compound & case & method & remark & result \\
\hline
the reaction Al(CH3CH(CH2)CH3)3F* → Al(CH3CH(CH2)CH3)3* + F* on Al-terminated RuAl(100) & - & optB88-vdW//rev-vdW-DF2 & this method puts whole depositions too far uphill & ΔE of reaction with adsorbates at infinite separation 0.60 eV \\
the reaction CH3OH* → CH2OH* + H* on Rh(111) & - & optB88-vdW//rev-vdW-DF2 & not checked against measurements & ΔE of reaction with adsorbates at infinite separation -0.04 eV \\
reaction CHCHCH* → C$_2$H$_2$* + CH* on Si-terminated PtSi(011) (axes b < a < c) & - & optB88-vdW//rev-vdW-DF2 & not checked against measurements; the surface itself rearranges & ΔE of reaction with adsorbates at infinite separation 1.28 eV \\
Mo(CO)4(ads) → Mo(CO)3(ads) + CO(ads) on Mo(111) & - & rev-vdW-DF2 & this method puts whole depositions too far uphill & ΔE of reaction with adsorbates at infinite separation -0.21 eV \\
the reaction Ru(tmm)* + O* → Ru* + CH2C(CH2)CH2O* on Ru(10-15) & tmm: trimethylenemethane & r2SCAN+rVV10//rev-vdW-DF2 & this method puts whole depositions too far uphill & ΔE of reaction with adsorbates at infinite separation 1.21 eV \\
CHC(CH)N* → CHCCH* + N* on Si-terminated CoSi$_2$(111) with 16.1 Si/nm² preadsorbed & surface cell area 1.12 nm² & r2SCAN+rVV10//rev-vdW-DF2 & not checked against measurements; the surface itself rearranges; the products may have a lower form, or attract & ΔE of reaction with adsorbates at infinite separation -0.28 eV \\
the reaction CO2* → CO* + O* on Si-terminated tetragonal MoSi2(112) & - & RPBE//rev-vdW-DF2 & not checked against measurements & ΔE of reaction with adsorbates at infinite separation 0.04 eV \\
hydroxylated monoclinic ZrO2(-111), with 4.5 bridging OH per nm² & reaction butanal → C4H8O* (in which its C bonds to the surface's O), 1.33 nm² cell & r2SCAN+rVV10 & not checked against measurements & energy of the adsorbed products relative to the separated reactants -1.44 eV \\
bare Cu(110) surface & reaction MoO2Cl2 → MoO2Cl* + Cl* (dissociative adsorption), 1.08 nm² surface cell & rev-vdW-DF2//r2SCAN+rVV10 & not checked against measurements; a structure isn't fully relaxed & energy of reaction from isolated reactants to product, at the best site identified -2.21 eV \\
amorphous MoO$_3$ slab with a surface OH density of 4.1 per nm², modeling the native oxide on molybdenum & reaction Ru(C6H6)(chd) → C12H13Ru* + H* (by C-H scission; Ru(C6H6)(chd) = (benzene)(1,3-cyclohexadiene)ruthenium), 1.46 nm² supercell & optB88-vdW//r2SCAN+rVV10 & not checked against measurements; one patch of a glass that a learned potential made & energy of the adsorbed products relative to the separated reactants -1.17 eV \\
a-Si$_3$N$_4$ surface bearing 4.3 NH$_2$ groups and 4.3 NH groups per nm² & reaction NH2* + OctPO3H2 → C8H18O3P* + NH3 (OctPO3H2 = octylphosphonic acid), 2.33 nm² supercell & rev-vdW-DF2//r2SCAN+rVV10 & not checked against measurements; its edge-sharing tetrahedra may be unusually reactive; one patch of a glass that a learned potential made; the slab has a lower form & net reaction energy with reactants and products at infinite separation and the surface annealed -1.35 eV \\
reaction Ni(dmap)2* → Ni(CH3N(CH3)CH2C(CH3)O)(dmap)* + H* on Ni/Si-terminated NiSi(111) & dmap: 1-dimethylamino-2-propoxide & rev-vdW-DF2 & this method puts whole depositions too far uphill & ΔE of reaction with adsorbates at infinite separation -1.79 eV \\
splitting of chemisorbed C$_2$H$_2$ into adsorbed CHC and a hydrogen adatom on Si-terminated TaSi$_2$(10$\bar{1}$2) & - & rev-vdW-DF2 & not checked against measurements & ΔE of reaction with adsorbates at infinite separation -0.10 eV \\
cleavage of chlorine from surface-bound SiBr$_3$Cl, with SiBr$_3$ and Cl both staying adsorbed, on C54-TiSi$_2$(111) terminated by silicon & - & rev-vdW-DF2 & not checked against measurements & ΔE of reaction with adsorbates at infinite separation -0.89 eV \\
reaction Ir(cod)(Cp)* + O* → Ir(cyclo[CCHCHCHCH])(cod)* + OH* on Ir(211) & cod: 1,5-cyclooctadiene & r2SCAN+rVV10//rev-vdW-DF2 & this method puts whole depositions too far uphill & ΔE of reaction with adsorbates at infinite separation -3.33 eV \\
bare W(110) surface & reaction HfCl4 → HfCl3* + Cl* at a full inhibitor layer of dichlorodimethylsilane (bound by SiMe2Cl2 → SiC2H6* + 2 Cl*; 2.0 per nm²), less one molecule per cell,, 1.48 nm² supercell & rev-vdW-DF2//r2SCAN+rVV10 & not checked against measurements; the inhibitors move aside, over an unknown barrier & energy of the adsorbed products relative to the separated reactants -2.47 eV \\